At the r2SCAN with half a core hole level, an O atom (neighbours Zn at 1.99 Å (which has 4 O), In at 2.09 Å (5 O), In at 2.18 Å (6 O)) in amorphous In-Zn mixed oxide with a molar In-to-Zn ratio of 1:2 (melt-quench model no. 1, without defects, 1 eV smearing, energy calibration from the experimental ZnO peak position) (remark: not checked against measurements; a learned potential made the glass) shows an O K-edge XAS peak cross-section (1st of 3 peaks) of 0.95 Mb, an O K-edge XAS peak cross-section (peak 2 of 3) of 1.03 Mb and an O K-edge XANES peak cross-section (peak 3 of 3) of 0.42 Mb. According to r2SCAN with a full core hole, an O atom (neighbours Ga at 1.84 Å (which has 4 O), Ga at 1.88 Å (5 O), Zn at 1.97 Å (4 O)) in amorphous Ga-Zn oxide (Ga:Zn = 2:1) (defect-free, quenched sample 2, 1 eV broadening, energy scale calibrated to ZnO's measured peak) (remark: not checked against measurements; a learned potential made the glass) has an O K-edge XAS peak cross-section (1st of 2 peaks) of 1.05 Mb and an O K-edge XAS peak cross-section (peak 2 of 2) of 0.39 Mb. At the r2SCAN with a full core hole level, an O atom (neighbours Ga at 1.95 Å (which has 5 O), Zn at 2.01 Å (4 O), In at 2.14 Å (6 O), Zn at 2.17 Å (6 O)) in amorphous indium gallium zinc oxide with an atomic ratio of In:Ga:Zn = 2:1:1 (melt-quench model no. 8, without defects, 1 eV smearing, energy calibration from the experimental ZnO peak position) (remark: not checked against measurements; a learned potential made the glass) shows an O K-edge XAS peak cross-section (1st of 3 peaks) of 1.23 Mb, an O K-edge XAS peak cross-section (peak 2 of 3) of 0.73 Mb and an O K-edge XANES peak cross-section (peak 3 of 3) of 0.29 Mb. According to LAK with a full core hole on r2SCAN geometries, an O atom (neighbours Ga at 1.95 Å (which has 5 O), In at 2.08 Å (5 O), In at 2.09 Å (6 O), Ga at 2.27 Å (5 O)) in amorphous In-Ga mixed oxide with a molar In-to-Ga ratio of 1:5 (melt-quench model no. 1, without defects, 1 eV smearing, energy calibration from the experimental ZnO peak position) (remark: not checked against measurements; a learned potential made the glass) has an O K-edge XAS peak cross-section (1st of 3 peaks) of 1.02 Mb, an O K-edge XAS peak cross-section (peak 2 of 3) of 0.82 Mb and an O K-edge XANES peak cross-section (peak 3 of 3) of 0.62 Mb.